At the r2SCAN+rVV10 level, the ligand transfer F* + Sn(CH3)4 → CH3* + SnF(CH3)3, which hands CH3 to a top Zn atom (originally bonded to 4 F and 1 O) on fluorinated wurtzite ZnO(10-10) with 11.9 F/nm² (1.34 nm² supercell) (remark: the surface is metastable, as it has a lower form) shows a Bader charge of the reacting Zn atom at the transition state of 1.25 e, a Bader charge of the reacting F atom at the transition state of -0.79 e, a Bader charge of the reacting Sn atom at the transition state of 1.73 e and a Bader charge of the reacting C atom at the transition state of -0.41 e.